DFT results

## V3Mo8 (C2/m), Cr substituting for V (site 2 of 2), 1 in 9
HSE06 results
remark: doubtful: it includes the strain energy of another functional's geometry
substitutional energy: 1.65 eV

## Ge2SSe (Pmc21)
rev-vdW-DF2 results
reciprocal of the direction-averaged inverse hole effective mass: 0.428 m₀

## GaGeO₃ (P-31m, #162)
HSE06 results
reciprocal of the direction-averaged inverse hole effective mass: 0.802 m₀

## MnPd₁₂Sb₃ (P4/mmm, #123), neutral Va_{Pd} (site 4 of 5), 32-atom cell, from the pure elements
PBEsol results
formation enthalpy: 1.40 eV

## CdZnO2 (I-42d), neutral Cd vacancy, 32-atom cell
HSE06 results
calculated occupied-unoccupied gap: 1.059 eV
total spin magnetic moment of the cell: 2 μB
maximum local spin moment: 0.419 μB

## NiSn₃ (P6₃/m, #176), (0001) facet, 4.0 Å film
HSE06 results
remark: doubtful: it includes the strain energy of another functional's geometry
E_surf: 0.61 J/m2

## AgCuTl₂Cl₆ (I4/mmm, #139), (1 0 0) facet, 10.3 Å film
LDA results
work function φ: 6.65 eV

## Ta₂W₃ (P4/mmm, #123), (1 1 0) facet, 9.0 Å film
r2SCAN results
mean nearest-neighbor separation: 2.717 Å
film thickness (nucleus to nucleus): 6.769 Å
separation of the closest pair of atoms: 2.651 Å